## Pt (Fm-3m), Cl trapped at a vacancy, vacancies in equilibrium, under 1 bar of Cl2, if no compound forms
DFT-r2SCAN results
remark: not checked against measurements; run without spin, though r2SCAN would give the crystal moments
log₁₀ solubility of Cl (Cl/host atomic ratio) at 100 °C: -38.7
log₁₀ solubility of Cl (Cl/host atomic ratio) at 400 °C: -23.0
log₁₀ solubility of Cl (Cl/host atomic ratio) at 800 °C: -15.6

## AuAl2 (No. 225), chlorine at an interstitial site (Cl_{i}), at 1 bar Cl2, assuming no compound formation
RPBE on rescaled r2SCAN geometries results
remark: not checked against measurements
log₁₀ solubility of Cl (Cl/host atomic ratio) at 100 °C: -37.5
log₁₀ solubility of Cl (Cl/host atomic ratio) at 400 °C: -22.2
log₁₀ solubility of Cl (Cl/host atomic ratio) at 800 °C: -15.0